Within DFT (PBEsol), Ge2 Lu1 Mn2 [Fmmm] is found to have a total magnetic moment per atom of 0.75 μB/atom.

Experiment gives unstrained Mn3Ge (D0_22, I4/mmm) a saturation moment per atom of 0.23 μB (298 K, composition Mn3.4Ge). Within DFT-LDA, L12 Mn3Ge (+2% biaxial strain in the (001) plane) is found to have a total magnetic moment per atom of 1.19 μB/atom.

Within HSE06 hybrid DFT, Ba1 Mn2 Sb2 [Fmmm] is found to have a total magnetic moment per atom of 1.86 μB/atom.

Within DFT (PBEsol), Fe1 In1 Rh2 [R-3m] (remark: not the ground state) is found to have a total magnetic moment per atom of 0.00 μB/atom.

Cr2MoRh6Pt3 [C2/m] was studied in DFT (PBEsol), where its total magnetic moment per atom equals 0.35 μB/atom.

Within optB86b-vdW, C2 N2 Ni1 S1 Se1 [Cm] is found to have a total magnetic moment per atom of 0.29 μB/atom.

Within DFT (PBEsol), manganese selenide (MnSe) [I-4m2] is found to have a total magnetic moment per atom of 0.00 μB/atom.

Within OFR2, TiCo2In [Fm-3m] is found to have a total magnetic moment per atom of 0.26 μB/atom.